Computed values

According to LDA, FeIr₃ (P6₃/mmc) (remark: not the ground state) has an electronic DOS in a window of about ±0.2 eV centered on the Fermi energy of 1.284 states/eV per atom and a highest spin magnetic moment among all atomic sites of 0.001 Bohr magnetons.
At the SOGGA level, Ag₂InBi₃ (Amm2) shows an electronic DOS in a window of about ±0.2 eV centered on the Fermi energy of 0.433 states/eV per atom.